DFT results

Within r²SCAN+U, BeCuO2 (P-4m2, no. 115) is found to have a total magnetic moment per atom of 0.00 μ_B/atom.